v2-sregTM predicts that vanadium indium oxide (VInO$_3$) (space group P6$_3$/mmc) has an onset of the high-absorption region (α ≥ 10/μm) of 2.547 eV, a 589 nm reflectivity of 19.77 %, a refractive index at 589 nm of 2.599, an absorption index k at 589 nm of 0.068, a refractive index at 193 nm of 1.840 and an absorption index k at 193 nm of 1.461.
PET-MAD-S 1.6 (machine-learned potential) gives lithium zinc aluminum selenide (LiZn$_2$AlSe$_4$) (space group I$\bar{4}$) a ΔH$_f$ of -1.06 eV/atom.